Calculations on Ruddlesden–Popper Ti₃Sr₄O₁₀ with G0W0 from r²SCAN (with r²SCAN's spin-orbit coupling added) yield a theoretical G0W0+SOC direct band gap of 4.09 eV and a theoretical G0W0+SOC direct–fundamental gap difference of 0.41 eV.
With r²SCAN+rVV10, we obtain for uzonite (As₄S₅) an E_latt of 140.8 kJ mol⁻¹.
With r²SCAN+rVV10, we obtain for the (101) surface plane of GaAuSr (Pnma) a work function of 2.49 eV.
Calculations on CrTeSe (P3m1) with r²SCAN+rVV10 yield an atomic volume of 23.3 Å^3/atom.
With r²SCAN, we obtain for Fe₁₃Ge₃ (Pm3̄m) a magnetic moment per atom of 2.09 μ_B/atom.
With HSE06, we obtain for InBa₃Se₄Cl (I4/mcm) a theoretical minimum vertical gap between the valence and conduction bands of 3.37 eV.
With r²SCAN, we obtain for the (11-2) surface of SrLaMgRuO6 (Pc) (remark: may be polar) a surface energy σ of 1.52 J/m².
With r²SCAN, we obtain for the (110) surface plane of TaHf₄ScGe₄ (P4/m) a work function of 4.18 eV.
With r²SCAN, we obtain for the (10-11) surface of ZrOsSi (P-62m) a surface energy σ of 2.51 J/m².
Calculations on RuPb (P213) with r²SCAN yield an atomic volume of 18.8 Å^3/atom.
With r²SCAN, we obtain for W7Mo (R-3m) an enthalpy of formation of 0.00 eV per atom.
Calculations on Cr₇PrBa₈F₄₀ (P1) with r²SCAN+U yield a crystallographic density Dx of 4.88 g/cc.
With r²SCAN, we obtain for the (010) surface plane of Ti₃N₂ (Immm) a work function of 3.40 eV.
Calculations on Na2SrSnSe4 (I-42m) with DD-RSH-CAM yield a theoretical fundamental gap at the DD-RSH-CAM level of 3.61 eV.
With r²SCAN, we obtain for Ta4Ru (I4/m) a shear modulus of 82 GPa and a modulus of elasticity in tension of 221 GPa.
With HSE06, we obtain for MoCa₃O₆ (R3) a theoretical band-gap energy of 4.12 eV.